Within HSE06 hybrid DFT, N_i-Sn_Hf in m-hafnium(IV) oxide (charge 0, spin 1/2, about C1 symmetry, nucleus: Hf with 6 O at 2.03 to 2.23 Å and 1 N at 2.41 Å, 2.41 Å from the atom with the most spin) (remark: the isotropic part lacks core polarization) is found to have a smallest-magnitude principal value of the ¹⁷⁷Hf hyperfine tensor of 34.8 MHz, a principal component of A(¹⁷⁷Hf) with the second-largest magnitude of 35.0 MHz and a hafnium-177 hyperfine interaction tensor eigenvalue farthest from zero of 51.3 MHz.